PBEsol run on Sc4Rh5In (P4/mmm) finished: lowest zone-center optical phonon frequency (negative if imaginary) = 55.98 cm⁻¹
HLE16 run on CdCl2-type magnesium chloride (remark: doubtful) finished: reciprocal of the direction-averaged inverse hole effective mass = 2.448 m_0
r2SCAN+SOC run on Pd6Au5Al (Immm), neutral Pd vacancy (next to 2 Al, 6 Au and 5 Pd), 24-atom cell, from the pure elements (remark: doubtful: it includes the strain energy of another functional's geometry) finished: E_f = 1.2 eV
LDA run on Ir3O12Sr5 (P-62m) finished: density of states N(E) averaged over approximately EF ± 0.4 eV = 0.538 states/eV per atom
r²SCAN run on CdMgSe3Zn (Imm2), (010) face, t_film = 8.3 Å finished: electron affinity = 3.8 eV
HSE06+D3(BJ) run on Br2NbSe2 (C2/m), substitutional Te impurity at the Se site (Te_Se) (site 1 of 2), 1-in-20 replacement finished: calculated maximum bandgap in the neighbourhood of the Fermi energy = 1.665 eV, calculated E_gap (HOMO-LUMO) = 1.665 eV
PBEsol run on K2PtAs2 (Cmcm), (100) surface, 12.6 Å film finished: surface energy = 0.3 J m⁻²
r²SCAN run on Ca2MgS3 (Immm) finished: ΔHf = -2.2 eV atom⁻¹